Calculated properties

compound & case & method & remark & result \\
\hline
amorphous InGaZnO4 & O atom (neighbours Zn at 1.94 Å (which has 5 O), Zn at 1.95 Å (4 O), In at 2.08 Å (4 O); 3.11 Å from the defect) at an O vacancy holding one H (charge 0; as H on metal; the missing O was bonded to 1 In, 1 Ga and 1 Zn; nearest metals Ga at 1.8 Å, In at 2.0 Å, Zn at 2.5 Å, Zn at 2.8 Å and Ga at 3.6 Å) & DFT-r2SCAN & not checked against measurements; a learned potential made the glass; it may ionize in a larger cell; this form is never the stable one in HSE06 & isotropic ¹⁷O hyperfine coupling -65.0 MHz; principal ¹⁷O hyperfine value (smallest in size) -48.0 MHz; principal ¹⁷O hyperfine value (middle in size) -48.0 MHz; principal ¹⁷O hyperfine value (largest in size) -100 MHz \\
amorphous SiO2 slab bearing 4.1 OH per square nanometer of surface & gain peak (mostly the O-H stretch of weakly hydrogen-bonded OH bonded to Si) in the infrared difference spectrum (after less before, reacting groups only, field normal to the surface, 20 cm-1 line width) of the step O-H* + SiHCl3 → O-SiHCl2* + HCl, lateral cell size 1.5 nm² & r2SCAN+rVV10 & not checked against measurements; one small patch, and a learned potential made the glass; the product may have lower forms & infrared intensity gained (per cell, as that of one line of the same height) 16 km/mol \\